First-principles data

[RPBE] Cd3CoS2Se2 (Amm2, orthorhombic), ferromagnetic: formation energy = -0.45 eV/atom
[MACE-MPA-0+D3(BJ) (machine-learned potential)] MoWS4 (P-6m2): formation energy = -0.97 eV/atom
[PET-MAD-S 1.6 (machine-learned potential)] BiSbSe3 (C2/m, monoclinic) (remark: doubtful: it includes the strain energy of another functional's geometry): formation energy = -0.29 eV/atom
[DFT (PBE)] TaNb4N5 (R-3m): formation energy = -0.97 eV/atom